Computed values

| Crystal | Symmetry | Functional | Result |
|---|---|---|---|
| triclinic C$_{26}$H$_{20}$O$_4$ | P-1 | r2SCAN+rVV10 shifted to the HSE06 gap | static refractive index n(0) 1.78; optical dielectric constant 3.18; real refractive index (589 nm) 1.83; birefringence in the long-wavelength limit 0.150; 589 nm birefringence 0.164; Abbe number V$_d$ 24 |
| Ba4YNb3O12 | Im-3m | r2SCAN | N(E$_F$) 0.29 per eV per atom |
| monoclinic Cr$_2$Cs$_6$O$_7$ | P2$_1$/c | r2SCAN+U | hole effective mass at 14 degrees from the crystallographic a direction 7.2 m_e; m$_h$ at 14° to the (001) plane normal 23 m_e |
| trigonal CsCuFI | P3m1 | r2SCAN+rVV10 shifted to the HSE06 gap | n$_o$(589 nm) 2.06; refractive index along the c axis at 589 nm 1.78 |
| triclinic C$_{34}$H$_{42}$Cl$_2$N$_2$ | P-1 | r2SCAN+rVV10 | elastic stiffness constant C$_{44}$ 7.2 GPa; elastic stiffness constant C$_{55}$ 4.3 GPa; elastic stiffness constant C$_{66}$ 6.8 GPa; elastic stiffness constant C$_{14}$ 1.3 GPa; elastic stiffness constant C$_{15}$ 2.3 GPa; elastic stiffness constant C$_{16}$ 0.4 GPa |
| rhombohedral ClCuPSm | R-3m | r2SCAN+rVV10 | d$_{NN}$(Cu–P) 2.38 angstrom; d$_{NN}$(Sm–P) 2.78 angstrom; d$_{NN}$(Sm–Cl) 2.85 angstrom |
| trigonal CsF$_6$KSi | P312 | r2SCAN | electron effective mass m$_n$* (density of states) 0.63 m_e; effective density of states in the conduction band at 300 K 1.2e+19 per cm³; energy separation between the two lowest conduction bands 1.83 eV; m$_{dh}$* 27 m_e; 300 K effective density of valence-band states N$_V$ 3.5e+21 per cm³; energy offset between the first and second valence bands 0.00 eV |
| triclinic AgLi$_2$O$_{12}$P$_4$ | P-1 | r2SCAN | hole mass 19° off [101] 22 m_e |
| orthorhombic LaRhSn$_2$ | Cmcm | r2SCAN | La 5d orbital occupancy per atom 2.1; occupied La 5d band center relative to the Fermi level -2.33 eV; La 4f orbital occupancy per atom 0.2; occupied La 4f band center relative to the Fermi level -1.57 eV; Rh 4d orbital occupancy per atom 8.5; occupied Rh 4d band center relative to the Fermi level -2.35 eV |
| triclinic C$_{16}$H$_{18}$N$_2$ | P-1 | HSE06 | theoretical smallest direct gap 2.80 eV; theoretical E$_g$ (with SOC) 2.70 eV |
| tetragonal AuNi$_4$ | I4/m | r2SCAN | heat of formation 0.1 eV atom⁻¹ |
| Li5SbO4 | P21/m | HSE06 | theoretical smallest direct gap 4.43 eV; theoretical E$_g$ (with SOC) 4.08 eV; theoretical direct band gap with SOC 4.42 eV |